Within DFT (r2SCAN), tetragonal Ag2Na2PF (P4mm) (at a pressure of 10 GPa) is found to have a volume of 15.4 Å³/atom.
trigonal TaW2MoN4 (P-3m1) was studied in DFT (PBEsol), where its density of states within about 0.2 eV of the Fermi level equals 0.418 states/eV per atom.
A sheet of BiSbS3 was studied in hybrid DFT (HSE06), where its computed band gap equals 1.41 eV.
Within PBE+rVV10L, orthorhombic BaSrHfTiO6 (Pmmm) (ε_biax = -2% in the (100) plane) is found to have a computed band gap of 2.42 eV.
Within rev-vdW-DF2, orthorhombic NbWMo2Se8 (Pmm2) is found to have a volume of 21.4 Å³/atom.
Within MACE-MPA-0 (machine-learned potential), Hf2CoPtSi4 (Pm) (+1.5% biaxial strain in the (001) plane) (remark: doubtful: it relaxed to a cell whose proportions differ from the given one's by over 8%) is found to have an energy relative to the unstrained cell of 3.687 meV/atom and a mean in-plane stress, positive in tension of 2.434 GPa.
Within MACE-MPA-0 (machine-learned potential), tetragonal Ag3In2Sn (P4/mmm) (remark: without LO-TO splitting) is found to have a highest zone-center phonon of 103 cm-1.
Within rSCAN, orthorhombic Ti4VN5 (Immm) is found to have a density of states within about 0.2 eV of the Fermi level of 0.497 states/eV per atom.